DFT results

* Ag₂Zn₂AlGaTe₆ [P1, No. 1]: r²SCAN volume 30 Å³ per atom